{"compound": "ZB gallium(III) arsenide", "system": "gold-for-gallium substitution, charge +1, spin 3/2, about C3v symmetry, nucleus: Ga with 4 As at 2.45 to 2.46 Å, 4.03 Å from the atom with the most spin, mean of 6 alike", "method": "HSE", "remark": "the ground state is unsure; the isotropic part lacks core polarization", "smallest-magnitude principal value of the ⁶⁹Ga hyperfine tensor [MHz]": -8.57, "⁶⁹Ga principal hyperfine coupling constant (second largest in magnitude) [MHz]": -14.2, "principal value of A(⁶⁹Ga) with the greatest magnitude [MHz]": -14.6}
{"compound": "a-InZnO (In:Zn = 1:5)", "system": "O atom (neighbours Zn at 1.93 Å (which has 4 O), Zn at 1.96 Å (4 O), Zn at 1.99 Å (4 O), Zn at 2.28 Å (4 O)), melt-quench model no. 4, without defects, 1 eV smearing, energy calibration from the experimental ZnO peak position", "method": "r2SCAN with a full core hole", "remark": "not checked against measurements; a learned potential made the glass", "maximum cross-section σ_max of the 1st of 3 O K-edge absorption peaks [Mb]": 1.15, "oxygen K-edge photoabsorption cross section at peak 2 of 3 [Mb]": 0.58, "O K-edge XAS peak height (absolute cross section, 3rd of 3 peaks) [Mb]": 0.57}
{"compound": "zinc-blende gallium(III) phosphide", "system": "interstitial molybdenum atom, lowest-energy state along the hop path", "method": "r²SCAN", "remark": "not checked against measurements", "diagonal component of the isotropic elastic dipole tensor, P11 = P22 = P33 (charge state 0, positive for lattice expansion) [eV]": 3.9}
{"compound": "vacancy on the Si site near the SiO₂-on-4H-SiC(11-20) interface", "system": "at a depth of 5.3 Å in the 4H-SiC from interface 1, site bound to 4 C", "method": "r²SCAN", "remark": "one site in one model; shallow levels aren't counted; the defect moves or rebonds away from this site", "thermodynamically stable charge state with EF at the 4H-SiC valence band maximum [e]": 2, "thermodynamically stable charge state with the Fermi level at the 4H-SiC CBM [e]": -3}
{"compound": "SiH₄* dissociation into SiH₃* + H* on the Ir(111) surface at an acac coverage of 1.9 nm⁻²", "system": "1.61 nm² cell, acac: acetylacetonate", "method": "harmonic transition-state theory on optB88-vdW//rev-vdW-DF2", "remark": "the same calculation in rev-vdW-DF2 missed its lab check on clean surfaces' barriers; an adsorbed state may be short-lived; it may split as it lands; the path may rise further; only an estimate, as no saddle converged", "log10 of the forward rate constant in s⁻¹ at 200 °C": 10.0, "log10 of the forward rate constant in s⁻¹ at 300 °C": 10.3, "log10 of the forward rate constant in s⁻¹ at 400 °C": 10.5}
{"compound": "amorphous InGaZnO4 with 6.9 OH per nm²", "system": "O atom (in C2H6GaO; bonded to H and Ga, and to Ga of the surface; donating an H bond to O) of the adsorbed product of the step O-GaEt2* + H2O → O-GaEt(OH)* + C2H6 (earlier: GaEt3 binds at O-H and loses Et as C2H6), coverage 0.86 per nm²", "method": "PBEsol ΔSCF on r2SCAN+rVV10 geometries", "remark": "not checked against measurements; one small patch, and a learned potential made the glass; the surface is metastable, as it has a lower form; the product may have lower forms", "EB(O 1s) − EB(O 1s of O bonded to 2 H in gas-phase H₂O) [eV]": -3.60}
{"compound": "bare Ge(100) p(2×2) surface with tilted dimers", "system": "O atom (bonded to C, and to Ge of the surface) of intact adsorbed acetone, coverage 0.78 × 10¹⁴ cm⁻²", "method": "PBEsol ΔSCF on r2SCAN+rVV10 geometries", "O 1s core-level binding energy (CLBE, from the surface's pre-adsorption vacuum level, aligned to one measured peak) [eV]": 535.24}
{"compound": "initially bare Ag(111), after adsorbing 10.4 H per nm²", "system": "reaction H(g) → H(surface), 0.86 nm² cell", "method": "r2SCAN+rVV10", "remark": "this method missed its lab check", "mean differential reaction energy over the range from zero to this coverage [eV]": -2.24}
{"compound": "the aqueous cleavage of the Si-Si bond of SiH(SiH3)(OH)-SiH3 (a cluster model of silicon) by OH⁻ with N(CH3)4⁺", "system": "3 further explicit waters, etchant at 1 mol/L, its parts already together, associative path", "method": "ωB97M-V/SMD//B3LYP-D4", "remark": "this method missed its lab check; the change with temperature is unreliable", "ΔG‡(80 °C, largest rise from reactants or any earlier minimum) [kJ mol⁻¹]": 53.6, "log10 k (Eyring, per bond, k in s⁻¹, 80 °C, 1 M preassociated etchant)": 4.9}
{"compound": "interstitial Ir in amorphous Ta₂O₅", "system": "charge +2 e, most stable site in each amorphous cell, cell-averaged", "method": "r²SCAN", "remark": "this method missed its lab check; a learned potential made the glass", "distance between Ir and the closest atom [Å]": 1.96}
{"compound": "TS for P penetration into the Si/Ti-terminated Ti₅Si₃(0001) surface", "system": "P at 2.1 at./nm², between its strongest binding sites on the surface and within 2.15 Å below it", "method": "rev-vdW-DF2", "vertical position of P above the clean surface's outermost atoms [Å]": 0.19, "P–Ti NN distance [Å]": 2.19, "P–Si NN distance [Å]": 2.33, "net Bader charge of P [e]": -1.24}
{"compound": "aqueous-phase oxidation of AlCl₂(H₂O)-PH₂ (a model cluster for AlP) with H₂O₂ at the Al-P bond", "system": "microsolvated by 3 additional H2O, c(etchant) = 1 mol/L, oxidation in multiple steps", "method": "DLPNO-CCSD(T)/CBS//B3LYP-D4 plus ωB97M-V/SMD solvation", "remark": "this method missed its lab check; the metal has fewer neighbors than in many solids, so may react far more easily than its film; the metal may hold too few waters; ωB97M-V's barriers on metals are below measured ones", "ΔG‡(25 °C, largest rise from reactants or any earlier minimum) [kJ mol⁻¹]": 65.5, "log10 k (Eyring, per bond, k in s⁻¹, 25 °C, 1 M etchant)": 1.3}